{"compound": "Sn2PtFeNb2", "space_group": "I-42d", "system": "-1.5% (100) biaxial strain", "method": "PBEsol", "frequency of the lowest Γ-point optical mode (negative values denote imaginary frequencies) [1/cm]": 98.77}